Simulation summary

compound, system, functional, remark, C_Q (e²qQ/h) of ¹⁷O [MHz], electric-field-gradient (EFG) asymmetry η
amorphous 3:2:1 indium-gallium-zinc oxide, "O atom (bonded to 2 In and 1 Ga at 1.91 to 2.11 Å), defect-free, quenched sample 3", r2SCAN, such values missed their lab check; a learned potential made the glass, 3.44, 0.28